{"compound": "Pd2Si", "space_group": "P-62m", "system": "dissolved Bi, rich limits set by the pure elements or spontaneous vacancies, ignoring other compounds", "method": "r2SCAN", "remark": "this method missed its lab check; this route is in doubt", "activation energy for Pd-vacancy-mediated diffusion at equilibrium under Pd-rich conditions, referenced to the most stable site [eV]": 5.20, "Q (V_Pd mechanism, equilibrium, Si-rich, from the most stable site) [eV]": 1.33}